Computed values

## WMoGe2Si2 in Cm, (010) surface, 4.9 Å film
GGA-PBE results
average nearest-neighbor distance: 2.567 angstrom
slab thickness between the outermost nuclei: 3.639 angstrom
shortest nearest-neighbor distance: 2.432 angstrom

## rutile O2V, (100) slab, 11.3 Å thick layer
DFT-LDA results
average nearest-neighbor distance: 1.827 angstrom
slab thickness between the outermost nuclei: 11.03 angstrom
shortest nearest-neighbor distance: 1.736 angstrom

## AlCuNi in P3m1, (11-20) slab, 6.6 Å thick layer
GGA-PBEsol results
average nearest-neighbor distance: 2.392 angstrom
slab thickness between the outermost nuclei: 5.738 angstrom
shortest nearest-neighbor distance: 2.311 angstrom

## MoPt2-type Pt2V, (010) slab, 5.7 Å thick layer
GGA-PBEsol results
average nearest-neighbor distance: 2.638 angstrom
slab thickness between the outermost nuclei: 3.732 angstrom
shortest nearest-neighbor distance: 2.586 angstrom

## Cd3MgO6Zn2 in P31m, (10-10) slab, 10.1 Å thick layer
r²SCAN results
average nearest-neighbor distance: 1.984 angstrom
slab thickness between the outermost nuclei: 8.880 angstrom
shortest nearest-neighbor distance: 1.863 angstrom

## AlInN2 in Pna21, (100) slab, 5.7 Å thick layer
GGA-PBEsol results
average nearest-neighbor distance: 1.868 angstrom
slab thickness between the outermost nuclei: 3.891 angstrom
shortest nearest-neighbor distance: 1.771 angstrom

## NiRu in P4/mmm, (110) slab, 5.4 Å thick layer
GGA-PBEsol results
average nearest-neighbor distance: 2.502 angstrom
slab thickness between the outermost nuclei: 3.521 angstrom
shortest nearest-neighbor distance: 2.489 angstrom

## Cl4MgZn in C2/m, nanosheet, 4-layer slab
PBE+D3(BJ) results
average nearest-neighbor distance: 2.480 angstrom
thickness d from the bottommost to the topmost atom: 20.34 angstrom
mean interlayer distance: 5.857 angstrom

## HfO2 in P42/nmc, (100) slab, 5.3 Å thick layer
GGA-PBEsol results
average nearest-neighbor distance: 2.088 angstrom
slab thickness between the outermost nuclei: 3.663 angstrom
shortest nearest-neighbor distance: 2.042 angstrom

## N6Ti5Zr in C2/m, (100) slab, 12.8 Å thick layer
GGA-PBEsol results
average nearest-neighbor distance: 2.077 angstrom
slab thickness between the outermost nuclei: 10.88 angstrom
shortest nearest-neighbor distance: 2.011 angstrom

## RuCoAl2 in P4/mmm, (110) surface, 6.2 Å film
GGA-PBEsol results
average nearest-neighbor distance: 2.472 angstrom
slab thickness between the outermost nuclei: 4.156 angstrom
shortest nearest-neighbor distance: 2.397 angstrom

## VFeCoAl in F-43m, (110) surface, 5.9 Å film
DFT-LDA results
average nearest-neighbor distance: 2.354 angstrom
slab thickness between the outermost nuclei: 4.391 angstrom
shortest nearest-neighbor distance: 2.314 angstrom

## AsCuMg in P4/nmm, (001) slab, 18.7 Å thick layer
GGA-PBEsol results
average nearest-neighbor distance: 2.591 angstrom
slab thickness between the outermost nuclei: 16.25 angstrom
shortest nearest-neighbor distance: 2.519 angstrom

## moganite (O2Si), (001) slab, 10.3 Å thick layer
r²SCAN results
average nearest-neighbor distance: 1.577 angstrom
slab thickness between the outermost nuclei: 9.046 angstrom
shortest nearest-neighbor distance: 1.528 angstrom

## pyrite-type SiP2 in Pa-3, (001) surface, 11.4 Å film
GGA-PBEsol results
average nearest-neighbor distance: 2.224 angstrom
slab thickness between the outermost nuclei: 10.10 angstrom
shortest nearest-neighbor distance: 2.163 angstrom

## AsGa5Sb4 in Imm2, (100) slab, 8.7 Å thick layer
GGA-PBE results
average nearest-neighbor distance: 2.601 angstrom
slab thickness between the outermost nuclei: 7.192 angstrom
shortest nearest-neighbor distance: 2.473 angstrom

## rock-salt CZr in Fm-3m, (001) slab, 9.3 Å thick layer
r²SCAN results
average nearest-neighbor distance: 2.299 angstrom
slab thickness between the outermost nuclei: 7.011 angstrom
shortest nearest-neighbor distance: 2.257 angstrom

## CoAgCu2 in P-6m2, (11-20) surface, 6.5 Å film
GGA-PBEsol results
average nearest-neighbor distance: 2.443 angstrom
slab thickness between the outermost nuclei: 5.787 angstrom
shortest nearest-neighbor distance: 2.205 angstrom

## Al2Cu in C2/m, (100) surface, 15.9 Å film
GGA-PBEsol results
average nearest-neighbor distance: 2.566 angstrom
slab thickness between the outermost nuclei: 14.79 angstrom
shortest nearest-neighbor distance: 2.455 angstrom

## Br12LiNaNb2 in Pc, nanosheet, 1L nanosheet
PBE+D3(BJ) results
average nearest-neighbor distance: 2.552 angstrom
thickness d from the bottommost to the topmost atom: 9.792 angstrom
lattice parameter along the a axis: 6.541 angstrom
b-axis lattice constant: 7.088 angstrom

## InGaN2 in R-3m, (11-20) surface, 9.4 Å film
GGA-PBEsol results
average nearest-neighbor distance: 2.033 angstrom
slab thickness between the outermost nuclei: 8.362 angstrom
shortest nearest-neighbor distance: 1.932 angstrom

## FMgNZn in P-6m2, (11-20) slab, 3.5 Å thick layer
GGA-PBEsol results
average nearest-neighbor distance: 1.907 angstrom
slab thickness between the outermost nuclei: 2.151 angstrom
shortest nearest-neighbor distance: 1.856 angstrom

## C3GeSn4 in R3m, (11-20) slab, 3.8 Å thick layer
GGA-PBE results
average nearest-neighbor distance: 2.162 angstrom
slab thickness between the outermost nuclei: 3.536 angstrom
shortest nearest-neighbor distance: 2.075 angstrom

## MgZr in R-3m, (11-20) slab, 6.1 Å thick layer
r²SCAN results
average nearest-neighbor distance: 2.937 angstrom
slab thickness between the outermost nuclei: 4.537 angstrom
shortest nearest-neighbor distance: 2.864 angstrom

## Fe2PdPt in Pmmm, (110) slab, 8.7 Å thick layer
GGA-PBEsol results
average nearest-neighbor distance: 2.594 angstrom
slab thickness between the outermost nuclei: 6.507 angstrom
shortest nearest-neighbor distance: 2.583 angstrom

## GeSb2Sn in I-42d, (110) slab, 11.5 Å thick layer
GGA-PBEsol results
average nearest-neighbor distance: 2.823 angstrom
slab thickness between the outermost nuclei: 9.158 angstrom
shortest nearest-neighbor distance: 2.747 angstrom

## layered hexagonal AlN, (11-20) slab, 5.0 Å thick layer
GGA-PBE results
average nearest-neighbor distance: 1.884 angstrom
slab thickness between the outermost nuclei: 3.382 angstrom
shortest nearest-neighbor distance: 1.876 angstrom

## Sc4AlInN6 in C2/m, (010) surface, 4.7 Å film
r²SCAN results
average nearest-neighbor distance: 2.130 angstrom
slab thickness between the outermost nuclei: 2.965 angstrom
shortest nearest-neighbor distance: 2.088 angstrom

## HfZnZr in I4mm, (110) slab, 6.8 Å thick layer
GGA-PBEsol results
average nearest-neighbor distance: 2.784 angstrom
slab thickness between the outermost nuclei: 4.713 angstrom
shortest nearest-neighbor distance: 2.703 angstrom

## TiSSe in P63mc, sheet, 2 layers
PBE+D3(BJ) results
average nearest-neighbor distance: 2.454 angstrom
thickness d from the bottommost to the topmost atom: 8.951 angstrom
mean interlayer distance: 5.953 angstrom

## GePt2Si in Pmma, (100) slab, 5.0 Å thick layer
GGA-PBE results
average nearest-neighbor distance: 2.458 angstrom
slab thickness between the outermost nuclei: 2.599 angstrom
shortest nearest-neighbor distance: 2.439 angstrom

## Hf2S in P63/mmc, (10-10) slab, 11.7 Å thick layer
GGA-PBE results
average nearest-neighbor distance: 2.591 angstrom
slab thickness between the outermost nuclei: 10.53 angstrom
shortest nearest-neighbor distance: 2.529 angstrom